DFT results

Within HSE06+D3, H2HgF4 (C2/m) (at 3 GPa) (remark: doubtful: two programs disagree under rVV10) is found to have a calculated E$_{gap}$ of 4.29 eV.
AuAlSSe (Pm) (on the lattice of InAlSSe) was studied in HSE06+D3(BJ) (remark: doubtful: a control may not isolate what it is meant to, or may not be quite as described), where its calculated E$_{gap}$ equals 0.00 eV.
ScGaZnO$_4$ (No. 160) (+1.5% biaxial (0001) strain at constant perpendicular cell length) was studied in HISS, where its calculated E$_{gap}$ equals 5.04 eV.
Ti$_3$Ni$_2$Zn$_3$ (No. 189) was studied in optPBE-vdW, where its calculated E$_{gap}$ equals 0.00 eV.